Computed values

| Formula | Symmetry | Case | Functional | Remark | Result |
|---|---|---|---|---|---|
| initially bare tetragonal SrTiO3(001), SrO-ended, after replacing 0.8 O per nm² by 2 F each | - | 1.21 nm² cell | HSE06//r2SCAN+rVV10 | - | highest occupied level of the slab's upper half (relative to vacuum) -5.39 eV; lowest unoccupied level of the slab's upper half (relative to vacuum) -1.75 eV |
| (001) facet of monoclinic ZrO2 hydroxylated to 7.5 bridging OH sites per nm² | - | band of the Hf-Cl stretch of Cl bonded to Hf (2 modes per cell) at the reacting site after the step O-H* + HfCl4 → O-HfCl3* + HCl, 1.1 nm² cell | GGA-PBEsol | not checked against measurements; the product may have lower forms; less sure, as it couples to atoms that were held; rough, from few k-points | infrared intensity (per cell, summed over both in-plane directions) 310 km/mol |
| gas-phase ion-pair dissociation e⁻ + ZrCl3(NiPr2) → ZrCl2(NiPr2)⁺ (rearranged) + Cl⁻ + e⁻ | - | - | B2GP-PLYP-D3(BJ)//ωB97X-D3(BJ) | not checked against measurements | thermochemical threshold energy at 0 K 7.87 eV |
| amorphous SiO2 with 4.1 OH per nm² | - | etch step (*O)2SiF2 + Cl2(g) → (*O)SiClF2 + *OCl (Cl2 breaking the Si-O back bond; once the site has reacted with 1 HF), at the Si that starts bonded to F at 1.57, F at 1.58, O at 1.60 and O at 1.61 Å, whose 1.60 Å bond breaks, 1.45 nm² cell | rev-vdW-DF2//r2SCAN+rVV10 | not checked against measurements; one patch of a glass that a learned potential made; one site of one small amorphous model; the surface is metastable, as it has a lower form | adsorption energy before reaction (negative if bound) -0.46 eV; reaction energy (from the separated reactants to the product) 1.10 eV; reaction energy (from the separated reactants to the product, at the best site found) 0.93 eV |
| melt-quenched amorphous InGaZnO4 (quench rate 3 K/ps) | - | In atom (bonded to 5 O; to 6 O without the defect; 2.17 Å from the defect) at an O vacancy with one H 2.3 Å away (charge -1; as H on metal; the missing O was bonded to 2 In and 1 Ga; the metals nearest to the vacant site are Ga at 1.4 Å, In at 1.8 Å, In at 2.2 Å, Ga at 3.3 Å and Zn at 3.5 Å) | LAK on r2SCAN geometries | such values missed their lab check, which had only other elements; a learned potential made the glass; metals trap two of the electrons, and in HSE06 such forms are almost never as stable as charge +1 | quadrupole coupling C_Q of ¹¹⁵In -266 MHz |
| O_i near the a-Al2O3/a-SiO2 interface | - | 4.7 Å into the amorphous Al2O3 from interface 1, bonded to 2 Al + 1 O at charge +1, bonded to 3 Al at charge -2 | TASK | one site in one model; includes a wider rearrangement of the stack; the defect moves or rebonds away from this site; not converged with the cell's size; its depth differs with its charge; the same calculation in HSE06 missed its lab check | effective correlation energy U (charge -1) -0.70 eV |
| reaction Si3H8* → SiH3SiH2* + SiH3* on Si-terminated tetragonal WSi2(112) precovered with 12.9 O per nm² | - | 1.24 nm² cell | optB88-vdW//rev-vdW-DF2 | the same calculation in rev-vdW-DF2 missed its lab check on clean surfaces' barriers; the surface itself rearranges; the layer rearranges into a higher form than its reference, and a lower one may exist; may include a further rebuilding of the surface; a lower path may have been missed; no saddle, and the path may rise further | energy of the proposed path's top above the separately adsorbed products 3.32 eV; energy of the proposed path's top relative to the gas-phase reactant 2.36 eV |
| Ge–O scission by OH⁻(aq) in the Ge(OH)3-OSiH3 cluster representing the oxide of SiGe | - | no further explicit waters, etchant at 1 mol/L, associative path | DLPNO-CCSD(T)/CBS//B3LYP-D4 plus ωB97M-V/SMD solvation | this method missed its lab check; the change with temperature is unreliable; with so few waters the barrier may be far off | log10 of the Eyring rate per bond in s⁻¹ (80 °C, 1 mol/L of etchant) 5.3 |
| ZrSi2 | Cmcm, #63 | Ta solute, rich limits set by the pure elements or spontaneous vacancies, ignoring other compounds | PBEsol on r2SCAN geometries | not checked against measurements | equilibrium activation energy of diffusion as an interstitial, from its most stable site (Zr-rich) 4.06 eV; equilibrium activation energy of diffusion as an interstitial, from its most stable site (Si-rich) 5.79 eV |
| gas-phase reaction Hf(CH3O)(MeCp)2(CH3) + SiH(NH2)3 → HfH(MeCp)2(CH3) + Si(NH2)3(OCH3) | - | second reactant: a molecular model of a hydride on nitride; surface modeled: silicon nitride | transition-state theory with Eckart tunneling on ωB97M-V//ωB97X-D3(BJ) | not checked against measurements; part of the path wasn't followed, so the barrier may be higher | log10 of the reaction probability per collision (100 °C, high-pressure limit) -9.5; log10 of the reaction probability per collision (200 °C, high-pressure limit) -9.0; log10 of the reaction probability per collision (300 °C, high-pressure limit) -8.7; log10 of the reaction probability per collision (400 °C, high-pressure limit) -8.5 |
| θ-Al2O3 | - | Ga–Hf complex (Ga_Al–Hf_Al), charge 0, spin 1/2, on the Al site with 4 O at a mean 1.77 Å and the Al site with 6 O at a mean 1.93 Å, about C1 symmetry, nucleus: Ga with 4 O at 1.86 to 1.87 Å, part of the defect, 2.93 Å from the atom with the most spin | r2SCAN on HSE06 geometries | this charge is never the stable one; the isotropic part lacks core polarization; in a test radical the isotropic part was over 25% off the all-electron value | isotropic ⁶⁹Ga hyperfine coupling a 659 MHz; axial ⁶⁹Ga hyperfine coupling b (A∥ = a + 2b) 28.9 MHz |
| (0001) face of bare cobalt | - | ordered monolayer of the phosphonic acid C12H24F3O3P (R-PO(OH)2 → RPO3H* + ½ H2, R = 12,12,12-trifluorododecyl), 4.76 molecules per nm², 1 per cell | r2SCAN+rVV10 on rev-vdW-DF2 geometries | this kind of calculation missed its lab check; such changes were mostly too negative | change in work function on coating -0.52 eV |
| wurtzite ZnO | - | S substitutional on O, charge +1, spin 1/2, about C1 symmetry, nucleus: O with 4 Zn at 1.94 to 1.99 Å, 3.28 Å from the atom with the most spin | DD-PBE0 on HSE06 geometries | this charge is never the stable one; not fully relaxed; probably depends on the cell's size; sensitive to the k-mesh | isotropic ¹⁷O hyperfine coupling a -2.83 MHz; axial ¹⁷O hyperfine coupling b (A∥ = a + 2b) -6.44 MHz; net spin on the atom (in its Voronoi cell) 0.035 electrons |
| Pb-doped AlN (P63mc, 2.78% of Al sites substituted, 1.3×10²¹ cm⁻³) | - | periodic array of neutral dopants, at the undoped r2SCAN lattice, no spin-orbit coupling | HSE06 on r2SCAN geometries | not checked against measurements | mean energy of the majority-spin Pb p level in the conduction band (above the valence band edge) 6.26 eV; bottom of the majority-spin Pb p level in the conduction band (above the valence band edge) 6.13 eV; top of the majority-spin Pb p level in the conduction band (above the valence band edge) 6.35 eV; filling of the majority-spin Pb p level in the conduction band 0.0 %; share on Pb of the majority-spin Pb p level in the conduction band 33 % |
| O diffusion along the coherent interface of Ir(111) with Ru(0001) | - | matched at 1:1 surface cells, rotated by 0°, Ru strained by 0.5% and 0.5% | GGA-PBEsol | the same calculation in r2SCAN missed its lab check; an idealized interface | migration barrier of the interstitial O (along [-101]) 1.34 eV; migration barrier of the interstitial O (along [1-21]) 1.34 eV |
| fourth intermediate in the aqueous cleavage of the B-N bond of B(NH2)2-NHB(NH2)2 (a cluster model of boron nitride) by acid hydrolysis with H3O⁺ | - | 3 further explicit waters, etchant at 1 mol/L, associative path; at this point: adduct | B3LYP-D4/C-PCM | - | B-N distance (bond to the leaving group) 1.602 Å; B-O distance (new bond) 1.408 Å; angle between the new bond and the bond to the leaving group 107 degrees |